* In/F-terminated diamond(100): r²SCAN with HSE06 band edges (remark: this method failed its lab check) electron barrier 1.02 eV, hole barrier 4.28 eV
* P6/mmm YGa2(10-11) deposited on P21/c As2S3(010): r²SCAN+rVV10 with HSE06 band edges (remark: this method failed a lab check: a barrier's change between two metals on one substrate) electron barrier 1.14 eV, hole barrier 1.56 eV
* P-6m2 WN(10-10) deposited on Fd-3m MgIn2S4(100): r²SCAN+rVV10 with HSE06 band edges (remark: this method failed a lab check: a barrier's change between two metals on one substrate) electron barrier 0.96 eV, hole barrier 1.77 eV
* Fd-3m Fe3O4(100) deposited on Fm-3m MgSe(100): r²SCAN+rVV10 with HSE06 band edges (remark: this method failed a lab check: a barrier's change between two metals on one substrate) electron barrier 1.04 eV, hole barrier 1.49 eV
* As substituting for Si at the TiN(111)/Si(111) interface, 1.95×10¹⁴ per cm²: HSE (remark: a lone dopant may differ; an idealized interface; the same calculation in r2SCAN failed its lab check) electron barrier 0.61 eV, hole barrier 0.54 eV
* VNi3/O-terminated diamond(111): r²SCAN with HSE06 band edges (remark: this method failed its lab check) electron barrier 3.39 eV, hole barrier 1.91 eV
* Ta0.9Y0.1O2.4 on a GaN substrate: r²SCAN with hybrid band edges (remark: a learned potential made the glass; this method failed a lab check: barrier for electrons) electron barrier 1.217 eV
* Pm-3m MgAu(110) deposited on P63mc BeO(11-20): r²SCAN+rVV10 with HSE06 band edges (remark: this method failed a lab check: a barrier's change between two metals on one substrate) electron barrier 4.38 eV, hole barrier 5.22 eV
* Pnma PtSi(101) deposited on P-4m2 InGaAs2(112) [zincblende (110)]: r²SCAN+rVV10 with HSE06 band edges (remark: this method failed a lab check: a barrier's change between two metals on one substrate) electron barrier 0.07 eV, hole barrier 0.49 eV
* V2C on CdS(0001): r²SCAN with HSE06 band edges (remark: this method failed its lab check) electron barrier 0.10 eV, hole barrier 2.06 eV
* V3Ir/InAs(110): r²SCAN with HSE06 band edges (remark: this method failed its lab check) electron barrier -0.19 eV, hole barrier 0.44 eV
* Fd-3m LaPt2(100) deposited on Pbca PdS2(001): r²SCAN+rVV10 with HSE06 band edges (remark: this method failed a lab check: a barrier's change between two metals on one substrate) electron barrier 0.32 eV, hole barrier 0.59 eV
* amorphous Hf0.8Zr0.2O2 on 4H-SiC: r²SCAN with hybrid band edges (remark: a learned potential made the glass; this method failed a lab check: barrier for electrons) electron barrier 0.917 eV
* HfRu/Ge(110): r²SCAN with HSE06 band edges (remark: this method failed its lab check) electron barrier 0.43 eV, hole barrier 0.22 eV
* Pm-3m HoRh(110) deposited on Ia-3 AgSbF6(110): r²SCAN+rVV10 with HSE06 band edges (remark: this method failed a lab check: a barrier's change between two metals on one substrate; 4f levels left out) electron barrier -0.07 eV, hole barrier 3.41 eV
* Sn(100) coating on Ca-terminated CaSnO3(010): r²SCAN+rVV10 with HSE06 band edges electron barrier 0.35 eV
* Fddd TiGe2(001) on I4/mmm Ca2ZnN2(001): r²SCAN+rVV10 with HSE06 band edges (remark: this method failed a lab check: a barrier's change between two metals on one substrate) electron barrier 0.51 eV, hole barrier 1.09 eV
* C49-TiSi2/Si(111), with Cl segregated at the interface: r²SCAN with HSE06 band edges (remark: this method failed its lab check) electron barrier 0.41 eV, hole barrier 0.71 eV
* PdBi2/ZnO(0001): r²SCAN with HSE06 band edges (remark: this method failed its lab check) electron barrier -0.52 eV, hole barrier 3.02 eV
* Fm-3m ScAs(100) deposited on P63/mmc LaSeF(10-10): r²SCAN+rVV10 with HSE06 band edges (remark: this method failed a lab check: a barrier's change between two metals on one substrate) electron barrier 0.67 eV, hole barrier 1.78 eV
* P6/mmm YSi2(11-20) deposited on R-3m KErS2(0001): r²SCAN+rVV10 with HSE06 band edges (remark: this method failed a lab check: a barrier's change between two metals on one substrate; 4f levels left out) electron barrier 2.85 eV, hole barrier 0.35 eV
* Fd-3m LiGa(111) deposited on P63/mmc WS2(0001): r²SCAN+rVV10 with HSE06 band edges (remark: this method failed a lab check: a barrier's change between two metals on one substrate) electron barrier 0.34 eV, hole barrier 1.16 eV
* Fm-3m LaSb(100) deposited on P3121 Te(10-10): r²SCAN+rVV10 with HSE06 band edges (remark: this method failed a lab check: a barrier's change between two metals on one substrate) electron barrier 0.43 eV, hole barrier -0.01 eV
* Rh(001) coating on SnO2(100): r²SCAN+rVV10 with HSE06 band edges electron barrier 0.15 eV